First-principles data

* 3-atom tungsten cluster supported on monolayer HfS2 in the 1T phase, lowest form found, unreacted with the surface: rev-vdW-DF2 (remark: the same calculation in r2SCAN+rVV10 missed its lab check; rests on an intact structure that is metastable against reacting with the surface) energy gain per atom on clustering of isolated adatoms (positive if clustering is favourable) 0.26 eV, detachment energy of one atom to an isolated adatom 1.43 eV, formation energy per atom with respect to bulk metal 3.37 eV, energy released per atom on forming the adsorbed cluster from free gas-phase atoms (positive if exothermic) 5.36 eV
* one Mn atom on free-standing monolayer h-BN with a four-atom hole (one N and its three neighbours), where it lands, in a periodic sheet of 68 atoms: HSE06+rVV10 on r²SCAN+rVV10 geometries HOMO energy referenced to vacuum at the atom-bearing face -6.47 eV, LUMO energy relative to the vacuum level on the atom's side -4.76 eV
* single O2 molecule in an interstitial position in amorphous 1:2 In-Ga oxide, at a site beside a void where it rests at charge 0 as a triplet O2 molecule, with O bonded to no metal, and O bonded to no metal: DD-PBE0 (remark: a learned potential made the glass; not checked against measurements, and a related check on crystals missed; one site in one model; includes a lasting rearrangement of the glass) charge-state transition level (0/2−) under the CBM 1.05 eV, charge-state transition level (0/−) under the CBM 1.00 eV, charge-state transition level (−/2−) under the CBM 1.09 eV
* Si–N bond cleavage by aqueous HF2⁻ in the silicon nitride cluster model Si(NH2)3-N(SiH3)2, 3 further explicit waters, etchant at 1 mol/L, associative path: DLPNO-CCSD(T)/CBS//B3LYP-D4 plus ωB97M-V/SMD solvation (remark: this method missed its lab check) free energy of the pre-reaction complex with respect to the isolated reactants at 25 °C 30.6 kJ mol⁻¹, Gibbs energy of activation Δ‡G for TS1 measured from the isolated reactants (formation of the Si-F bond, 25 °C) 46.9 kJ mol⁻¹, ΔG of the adduct intermediate with respect to the separate reactants at 25 °C -7.7 kJ mol⁻¹, ΔG(TS2, Si–N cleavage + H transfer) vs. separated reactants at 25 °C 80.1 kJ mol⁻¹, free energy of the product complex with respect to the isolated reactants at 25 °C -30.3 kJ mol⁻¹
* CH3CH2CH2CH adsorbed on an aluminum-terminated γ-TiAl(110) slab: rev-vdW-DF2 (remark: this method missed its lab check) formation energy w.r.t. CH4(g) + H2(g) 2.40 eV
* amorphous InGaZnO4 (a-InGaZnO4), In atom (with a share of the trapped electrons; neighbours O at 2.20, 2.20, 2.21 and 2.29 Å; nearest metal Zn at 2.64 Å; 1.67 Å from the defect) at an O vacancy (charge 0; the missing O was bonded to 1 In, 1 Ga and 2 Zn; nearest metals In at 1.7 Å, Zn at 1.9 Å, Zn at 2.1 Å, Ga at 2.6 Å and In at 3.3 Å): LAK ΔSCF on r²SCAN geometries (remark: not checked against measurements; a learned potential made the glass) In 3d XPS binding energy shift vs. the mean over In atoms in the defect-free film -0.65 eV
* TaSi2 (P6222), substitutional Cu impurity at the Ta site: RPBE + defect scattering theory (remark: not checked against measurements) isotropic average of the dilute-limit defect resistivity per at.% 70.4 μΩ cm per at.%
* Me2NNH2 adsorbed on bare Cu(111), coverage 1.14 per nm², intact: r²SCAN+rVV10 (remark: this method missed its lab check) binding energy to the surface (negative if bound) -1.15 eV